Calculated properties

Crystal & Symmetry & Case & Theory & Remark & Result \\
\hline
amorphous HfF4 & - & reaction Hf(Me2amd)* + F* + H(Me2amd)(g) → Hf(Me2amd)2* + HF(g) (Me2amd = N,N'-dimethylacetamidinate) at a top Hf atom (originally bonded to 6 F), 1.39 nm² cell & ωB97M-V//r2SCAN+rVV10 & not checked against measurements; a state may be metastable; one site of one small amorphous model & ΔE_rxn for the ligand-uptake step 0.55 eV \\
aqueous complexation reaction [VO(H2O)5]2+ + NH2OH = [VO(NH2OH)(H2O)4]2+ + H2O & - & ligand, in any protonation state: hydroxylamine & ωB97M-V/SMD//B3LYP-D4 with no outer waters & this method missed its lab check; the method's mean absolute error on like measurements is 9.3 log units & log₁₀ K_bind (25 °C) 5.3; standard Gibbs free energy of reaction at 25 °C -30.2 kJ/mol \\
reaction RhCp(CO)2* → Rh(CO)2* + (Cp)* on Rh(111) precovered with 5.7 CO per nm² & - & 1.57 nm² cell & rev-vdW-DF2 & this method missed its lab check on clean surfaces' barriers; DFT didn't follow the whole path; the clean surface's value is doubtful & difference in gas-referenced transition-state energy between the covered and clean surfaces (covered − clean) 0.05 eV \\
hydroxylated anatase TiO2(001), with 4.7 terminal OH per nm² & - & reaction O-H* + O-TiF3* → (O)2TiF2* + HF (later ligand exchange; following O-H* + TiF4 → O-TiF3* + HF; the grafted Ti is bonded to one O and one OH of the surface), 1.28 nm² cell & transition-state theory on RPBE//r2SCAN+rVV10 & r2SCAN+rVV10 missed its lab check on barriers & log10 k (k in s⁻¹) at 100 °C 7.1; log10 k (k in s⁻¹) at 200 °C 8.4; log10 k (k in s⁻¹) at 300 °C 9.2; log10 k (k in s⁻¹) at 400 °C 9.8 \\
AlAs (space group F-43m) doped with 3.4×10²⁰ cm⁻³ Te occupying 1.56% of the As sublattice & - & periodic array of neutral dopants, at the undoped r2SCAN lattice, no spin-orbit coupling & HSE06 on r2SCAN geometries & this method missed its lab check & calculated Eg(doped) − Eg(undoped), taken between host-like band edges -0.024 eV \\
the aqueous cleavage of the Si-O bond of Si(CH3)(OH)2-OSiH3 (a cluster model of a low-k organosilicate) by F⁻ & - & 1 further explicit water, etchant at 1 mol/L, associative path & r2SCAN-D4/SMD//B3LYP-D4 & this method missed its lab check; with so few waters the separated reactants lie too high, so the etchant seems too reactive & ΔGRC relative to isolated reactants (T = 25 °C) -24.4 kJ/mol; Gibbs free energy of the first transition state (Si-F bond formation) relative to the separated reactants at 25 °C 8.6 kJ/mol; ΔG(separated reactants → intermediate adduct) at 25 °C 0.1 kJ/mol; ΔG(isolated reactants → transition state 2) for cleavage of the Si–O bond at 25 °C 17.5 kJ/mol; Gibbs free energy change from the separated reactants to the product complex at 25 °C -16.1 kJ/mol \\
trigonal ditantalum nitride & P-31m, #162 & Ar bound to the Ta vacancy, Ar next to 4 N and 5 Ta, including the vacancy's formation, Ar taken from Ar gas, removed Ta referred to the pure element & RPBE on rescaled r2SCAN geometries & not checked against measurements & solution energy E_sol excluding zero-point energy 8.07 eV; ZPE-corrected solution energy (ZPE from r2SCAN) 8.12 eV \\
vacancy-compensated Mg-doped Pca2₁ Hf0.75Zr0.25O2, Mg on 6.25% of cation sites and vacancies on 3.12% of O sites & - & stress-free, one quasi-random Hf23Zr7Mg2O62 cell, lowest unconstrained path found for polarization reversal in 32 formula units & r2SCAN & not checked against measurements & transition-state energy for polarization switching, relative to the initial polar state 32.4 meV per formula unit \\